[r2SCAN] HfTa₃N₆ (hafnium tantalum nitride) (P2₁/m, No. 11): shear modulus = 150 GPa, Young's modulus = 386 GPa